Calculated properties

HSE06 (relaxed in HSE06) run on peroxide defect formed by hole self-trapping (charge state +2) in a-InGaZnO4, in the few-Å vicinity of a VBM O atom, initially threefold coordinated (Ga 1.87 Å, Zn 1.94 Å, Zn 2.07 Å) (remark: a learned potential made the glass; not checked against measurements, and a related check on crystals missed; one site in one model) finished: U_eff = -0.83 eV